{"compound": "amorphous oxide of Ga and Zn in the atomic ratio 1:1", "system": "O atom (bonded to 1 Ga and 3 Zn; 2.88 Å from the defect) at an O vacancy holding one H (charge -1; as H on metal; the missing O was bonded to 2 Ga and 2 Zn; nearest metals Ga at 1.5 Å, Ga at 1.6 Å, Zn at 1.9 Å, Zn at 2.4 Å and Zn at 2.9 Å)", "method": "r2SCAN meta-GGA", "remark": "not checked against measurements; a learned potential made the glass; metals trap two of the electrons, and in HSE06 such forms are almost never as stable as charge +1; without the cell's charged background, about 0.2 eV higher per unit of positive charge; with the core hole its sign may differ", "initial-state O 1s binding-energy shift (relative to its element's mean in the defect-free film) [eV]": 0.42, "initial-state O 1s binding-energy shift (relative to the same atom without the defect) [eV]": -0.38}